With r2SCAN, we obtain for CmZnAsO in #129 an elongation of the Wulff shape of 1, a flatness of the minimum-surface-energy crystal shape of 1.25, a mean surface energy of the equilibrium morphology of 0.73 J m⁻² and a formation energy E_f of 5 nm NPs of -1.808 eV atom⁻¹.
Calculations on the Pr-Au-Sn compound Pr3Au6Sn5 in #59 with r2SCAN yield an elongation of the Wulff shape of 1, a flatness of the minimum-surface-energy crystal shape of 1.08, a Wulff area ratio A_{hkl}/A_total for the dominant form of 26 %, a mean surface energy of the equilibrium morphology of 0.87 J m⁻², a formation energy E_f of 5 nm NPs of -0.502 eV atom⁻¹ and a degree of sphericity of the equilibrium crystal habit of 0.95.
With r2SCAN, we obtain for Cu4La4O4Se3S in #99 an elongation of the Wulff shape of 1, a flatness of the minimum-surface-energy crystal shape of 1.28, a mean surface energy of the equilibrium morphology of 0.64 J m⁻², a formation energy E_f of 5 nm NPs of -2.134 eV atom⁻¹ and a degree of sphericity of the equilibrium crystal habit of 0.86.
With r2SCAN, we obtain for Eu2NBr in #166 an elongation of the Wulff shape of 1, a flatness of the minimum-surface-energy crystal shape of 1.08, a mean surface energy of the equilibrium morphology of 0.49 J m⁻², a formation energy E_f of 5 nm NPs of -1.518 eV atom⁻¹ and a degree of sphericity of the equilibrium crystal habit of 0.87.
Calculations on Ta2CAs in #194 with r2SCAN yield an elongation of the Wulff shape of 1, a flatness of the minimum-surface-energy crystal shape of 1.16, a Wulff area ratio A_{hkl}/A_total for the dominant form of 60 %, a mean surface energy of the equilibrium morphology of 1.88 J m⁻², a formation energy E_f of 5 nm NPs of -0.454 eV atom⁻¹ and a degree of sphericity of the equilibrium crystal habit of 0.94.
With r2SCAN, we obtain for Eu2Ir2GaC in Immm an elongation of the Wulff shape of 1.37, a flatness of the minimum-surface-energy crystal shape of 1.24, a mean surface energy of the equilibrium morphology of 1.16 J m⁻², a formation energy E_f of 5 nm NPs of -0.432 eV atom⁻¹ and a degree of sphericity of the equilibrium crystal habit of 0.89.
With r2SCAN, we obtain for Eu2Ir2Br in P-6m2 an elongation of the Wulff shape of 1, a flatness of the minimum-surface-energy crystal shape of 2.74, a Wulff area ratio A_{hkl}/A_total for the dominant form of 48 %, a mean surface energy of the equilibrium morphology of 0.68 J m⁻², a formation energy E_f of 5 nm NPs of -0.942 eV atom⁻¹ and a degree of sphericity of the equilibrium crystal habit of 0.80.
With r2SCAN, we obtain for NdCdPO in R-3m an elongation of the Wulff shape of 1, a flatness of the minimum-surface-energy crystal shape of 1.14, a Wulff area ratio A_{hkl}/A_total for the dominant form of 75 %, a mean surface energy of the equilibrium morphology of 0.55 J m⁻², a formation energy E_f of 5 nm NPs of -1.813 eV atom⁻¹ and a degree of sphericity of the equilibrium crystal habit of 0.84.
With r2SCAN, we obtain for nickel tin telluride (Ni12Sn3Te2) in #107 an elongation of the Wulff shape of 1 and a formation energy E_f of 5 nm NPs of -0.025 eV atom⁻¹.
With r2SCAN, we obtain for europium scandium sulfide (EuScS2) in #166 an elongation of the Wulff shape of 1.02, a flatness of the minimum-surface-energy crystal shape of 1, a Wulff area ratio A_{hkl}/A_total for the dominant form of 100 %, a mean surface energy of the equilibrium morphology of 0.59 J m⁻², a formation energy E_f of 5 nm NPs of -2.147 eV atom⁻¹ and a degree of sphericity of the equilibrium crystal habit of 0.81.